First-principles data

Compound & Space group & Theory & Formation enthalpy [eV atom⁻¹] \\
\hline
ZnScGaO$_4$ & No. 160 & DFT-HSE06 & -2.47 \\